Computed values

crystal	case	theory	remark	ΔE_rxn (separated reactants → adsorbed products) [eV]	overall energy change of reaction from isolated reactants to isolated products [eV]	product desorption energy [eV]
wurtzite CoO(0001) with 5.7 bridging OH per nm² (a model of cobalt's native oxide), carrying the product of O-H* + RuCpEt(CO)2 → O-RuEt(CO)2* + CpH	reaction RuEt(CO)2* + H2 → RuH(CO)2* + C2H6, 1.40 nm² surface unit cell	HSE06-D3(BJ)//r2SCAN+rVV10	not checked against measurements	-1.05	-0.74	0.31